First-principles data

When Pt5TiV4(110) (P4/mmm) (5.7 Å thin film) is calculated with SevenNet-l3i5 (machine-learned potential), the γ_surf is 2.1 J/m^2. We ran r²SCAN+rVV10 on Ni7Ta6(10-11) (R-3m) (4.1 Å thin film) and found that its γ_surf is 3.3 J/m^2. We ran DFT (PBEsol) on AsCaFRu(100) (P4/nmm) (8.1 Å thin film) and found that its γ_surf is 1.4 J/m^2. We ran PET-OMat-S+D3(BJ) (machine-learned potential) on O3-CoNaO2(11-20) (R-3m) (7.2 Å thin film) and found that its γ_surf is 1.6 J/m^2. We ran HSE06 hybrid DFT on B2CoMo2(100) (Immm) (6.3 Å thin film) (remark: doubtful: it includes the strain energy of another functional's geometry) and found that its γ_surf is 4.3 J/m^2. We ran DFT-LDA on the (001) surface of RuAl8 (I4/mmm) (7.8 Å film) (remark: doubtful: it includes the strain energy of another functional's geometry) and found that its γ_surf is 1.4 J/m^2. When In6Ti5(001) (Immm) (13.2 Å thin film) is calculated with PET-OMat-S (machine-learned potential), the γ_surf is 1.2 J/m^2. When Al3CoRu2(101) (P4/mmm) (8.4 Å thin film) is calculated with HSE06 hybrid DFT (remark: doubtful: it includes the strain energy of another functional's geometry), the γ_surf is 2.4 J/m^2. We ran DFT (PBEsol) on O6Rh2Sr(11-20) (P-31m) (7.8 Å thin film) (remark: doubtful) and found that its γ_surf is 1.1 J/m^2. We ran DFT-LDA on Co2Y3(0001) (P-3m1) (11.6 Å thin film) (remark: doubtful: it includes the strain energy of another functional's geometry) and found that its γ_surf is 0.9 J/m^2. When the (010) surface of ScPdAg (Cmcm) (13.7 Å film) is calculated with MS-B86bl (remark: doubtful: it includes the strain energy of another functional's geometry), the γ_surf is 1.7 J/m^2. We ran PET-OMat-S (machine-learned potential) on YZnZr2(110) (P4mm) (7.0 Å thin film) and found that its γ_surf is 1.1 J/m^2. We ran r2SCAN meta-GGA on Sn3SrTi(11-20) (P6_3/mmc) (3.5 Å thin film) and found that its γ_surf is 1.1 J/m^2. We ran r²SCAN+SOC on Ge2Ir2Sr(100) (I4/mmm) (4.2 Å thin film) and found that its γ_surf is 1.4 J/m^2. We ran HISS on the (100) surface of CaYAgS3 (P21/m) (21.9 Å film) (remark: doubtful: it includes the strain energy of another functional's geometry) and found that its γ_surf is 0.9 J/m^2. When the (101) surface of ZrV2Ga4 (I4/mmm) (8.0 Å film) is calculated with DFT (PBEsol), the γ_surf is 1.8 J/m^2.